{"compound": "BaPbTi2O6", "space_group": "Pm", "method": "GGA-PBEsol", "electron effective mass [m₀]": 0.82}
{"compound": "RuAsP", "space_group": "Pmn21", "method": "GGA-PBEsol", "electron effective mass [m₀]": 0.72}
{"compound": "Sn3Ge3N8", "space_group": "Pm", "system": "+2.25% biaxial strain in the (001) plane, other dimensions held", "method": "BLYP", "electron effective mass [m₀]": 0.13}
{"compound": "ScInGa2O6", "space_group": "R3", "method": "mBJ", "electron effective mass [m₀]": 0.40}
{"compound": "HgMgS2", "space_group": "P3m1", "method": "GGA-PBEsol", "electron effective mass [m₀]": 0.11}
{"compound": "SiGe5N8", "space_group": "I-4", "method": "GGA-PBEsol", "electron effective mass [m₀]": 0.25}
{"compound": "CdSnGe2O7", "space_group": "C2", "system": "(001) in-plane biaxial strain of -0.8%", "method": "r²SCAN", "electron effective mass [m₀]": 0.27}
{"compound": "ScGa2AlO6", "space_group": "Cm", "method": "r²SCAN", "electron effective mass [m₀]": 0.40}
{"compound": "Zr3HfO8", "space_group": "Amm2", "system": "-1% uniaxial deformation along [100]", "method": "GGA-PBE", "electron effective mass [m₀]": 0.86}
{"compound": "Zn2In2O5", "space_group": "P6_3/mmc", "method": "rSCAN", "electron effective mass [m₀]": 0.17}
{"compound": "CsRbCd2F6", "space_group": "Fm-3m", "method": "PW91", "electron effective mass [m₀]": 0.41}
{"compound": "MgZn3O4", "space_group": "Amm2", "method": "PBE+D3(BJ)", "electron effective mass [m₀]": 0.23}
{"compound": "InGa3Se3S", "space_group": "P3m1", "system": "(0001)-plane biaxial strain: +2%, cell clamped out of plane", "method": "vdW-DF-cx", "remark": "doubtful: the gap is so narrow that the bands may be inverted", "electron effective mass [m₀]": 0.09}
{"compound": "Ruddlesden-Popper Sr2SnO4", "space_group": "I4/mmm", "system": "+2% biaxial strain in the (100) plane, other dimensions held", "method": "GGA-PBEsol", "electron effective mass [m₀]": 0.34}
{"compound": "Se3As2S11", "space_group": "P-1", "system": "+1.6% uniaxial deformation along [001]", "method": "PBE+D3", "remark": "doubtful", "electron effective mass [m₀]": 0.58}
{"compound": "MgTiO3", "space_group": "C2/m", "system": "(001) in-plane biaxial strain of +3%", "method": "GGA-PBEsol", "electron effective mass [m₀]": 4.41}
{"compound": "Sr2HgCrS4", "space_group": "P4/mmm", "system": "[001], [100] shear strain component = +1.5%", "method": "GGA-PBEsol", "remark": "doubtful", "electron effective mass [m₀]": 0.52}
{"compound": "Tl2As2SnS6", "space_group": "P-3", "method": "r²SCAN", "electron effective mass [m₀]": 0.40}
{"compound": "AlB5N6", "space_group": "Amm2", "system": "external pressure of 1.5 GPa", "method": "LDA", "electron effective mass [m₀]": 0.54}
{"compound": "LuScAl2O6", "space_group": "Fm-3m", "method": "GGA-PBEsol", "electron effective mass [m₀]": 0.64}
{"compound": "MgZnO2", "space_group": "Cm", "system": "(001) in-plane biaxial strain of -1%", "method": "GGA-PBEsol", "electron effective mass [m₀]": 0.26}
{"compound": "YSc2InN4", "space_group": "Pmmm", "method": "vdW-DF", "electron effective mass [m₀]": 0.31}
{"compound": "CaFe2O4-type CaCo2O4", "system": "+0.5% uniaxial deformation along [100]", "method": "GGA-PBEsol", "electron effective mass [m₀]": 1.49}
{"compound": "LiMnRhO4", "space_group": "Imma", "system": "+2% [100] uniaxial strain, lateral dimensions fixed", "method": "GGA-PBEsol", "electron effective mass [m₀]": 1.38}
{"compound": "AlB3N4", "space_group": "P-4m2", "system": "(110) in-plane biaxial strain of +1.5%", "method": "GFN1-xTB (tight binding)", "electron effective mass [m₀]": 1.79}
{"compound": "MgZn2S3", "space_group": "Imm2", "method": "LAK", "electron effective mass [m₀]": 0.25}
{"compound": "RbKCa2F6", "space_group": "Fm-3m", "method": "r2SCAN+D4", "electron effective mass [m₀]": 0.54}
{"compound": "RuTeSe", "space_group": "Pmn21", "method": "GGA-PBEsol", "electron effective mass [m₀]": 0.75}
{"compound": "polar orthorhombic ZrO2", "system": "(100) in-plane biaxial strain of +3%", "method": "r²SCAN", "remark": "doubtful", "electron effective mass [m₀]": 1.68}
{"compound": "WMo3Se3Te5", "space_group": "P3m1", "method": "r2SCAN+rVV10", "electron effective mass [m₀]": 0.66}
{"compound": "TiSiO4", "space_group": "Cmmm", "method": "GGA-PBE", "electron effective mass [m₀]": 0.85}
{"compound": "h-BN", "system": "-0.75% uniaxial deformation along [1-100]", "method": "rVV10", "electron effective mass [m₀]": 0.55}